Simulation summary

| Formula | System | Functional | Remark | Result |
|---|---|---|---|---|
| subsurface O migration toward the (100) surface of Cu | 1.7 O atoms/nm², from the most stable subsurface site within 2.15 Å of the surface to the most stable surface site | RPBE + harmonic transition-state theory on rescaled rev-vdW-DF2 geometries and vibrations | - | lg(k/s⁻¹) at 200 °C 12.6; lg(k/s⁻¹) at 300 °C 12.7; lg(k/s⁻¹) at 400 °C 12.7 |
| gas-phase reaction vtms → Si(CH2)(CH3)2 + C2H4 | vtms: vinyltrimethylsilane, SiC5H12 | transition-state theory on ωB97M-V//PBE0-D3(BJ) with Lindemann falloff | this method missed its lab check on main-group rates | log10 of the rate constant in s⁻¹ at 300 °C in 100 Pa of N2 -19.1 |
| amorphous Si28B24N54C8H10 cell representing SiBCN with 8 at.% H | reaction B-N + H2O → B-OH + H-N of one molecule with one B-N bond, reaction at one typical bond 1.49 Å long, with 2 N and 1 C around the attacked boron and 1 B and 2 Si around the outgoing nitrogen, whose remaining bonds lie 104° and 129° from the reacting bond | transition-state theory on r²SCAN+rVV10 | not checked against measurements; the glass is a bond-switching model; this glass's gap and easiest reactions may be those of defects; may be several orders of magnitude too high; no tunnelling or back reaction | common logarithm of the rate constant in s⁻¹ at T = 25 °C, given a molecule neighboring the bond -15.2; log10 of the number of reactions per bond per second at 25 °C when equilibrated with the gas at 1 bar -15.2 |
| outward F diffusion at NiAl(110) (Al/Ni termination) | 1.4 F nm⁻², initial state: lowest-energy site 2.15–4.3 Å deep, final state: lowest-energy site ≤ 2.15 Å deep | r²SCAN+rVV10 + harmonic transition-state theory on rescaled rev-vdW-DF2 geometries and vibrations | not checked against measurements | lg(k/s⁻¹) at 200 °C 10.2; lg(k/s⁻¹) at 300 °C 10.6; lg(k/s⁻¹) at 400 °C 11.0 |
| inward diffusion of C at the Co/Si-terminated CoSi(100) surface | 1.3 C atoms/nm², from its most stable site on the surface to that up to 2.15 Å deep | r²SCAN+rVV10 + harmonic transition-state theory on rescaled rev-vdW-DF2 geometries and vibrations | not checked against measurements; the slab may have a lower magnetic state | lg(k/s⁻¹) at 200 °C 5.3; lg(k/s⁻¹) at 300 °C 6.7; lg(k/s⁻¹) at 400 °C 7.6 |
| the gas-phase reaction Al(C2H5)3 → AlH(C2H5)2 + C2H4 | - | transition-state theory on ωB97M-V//PBE0-D3(BJ) with Lindemann falloff | this method missed its lab check on main-group rates | log10 of the rate constant in s⁻¹ at 300 °C in 100 Pa of N2 1.0 |
| outward diffusion of B at the Rh(111) surface | 1.8 B atoms/nm², from its most stable site up to 2.15 Å deep to that on the surface | r²SCAN+rVV10 + harmonic transition-state theory on rescaled rev-vdW-DF2 geometries and vibrations | not checked against measurements; the slab may have a lower magnetic state | lg(k/s⁻¹) at 200 °C -3.1; lg(k/s⁻¹) at 300 °C -0.2; lg(k/s⁻¹) at 400 °C 1.8 |
| hydrogenated amorphous silicon, with 10% H (modelled as H12Si108) | reaction Si-Si + NH3 → Si-NH2 + H-Si of one molecule with one Si-Si bond, at one 2.37 Å bond picked as typical, with the attacked Si bonded to 4 Si, and the leaving Si to 4 Si at angles of 90°, 96° and 116° to the bond | transition-state theory on r²SCAN+rVV10 | not checked against measurements; a learned potential made the glass; other bonds change too; may be several orders of magnitude too high; the highest of 2 saddles; includes the molecule's move from another atom, where it may react more easily; no tunnelling or back reaction | common logarithm of the rate constant in s⁻¹ at T = 25 °C, given a molecule neighboring the bond -0.9 |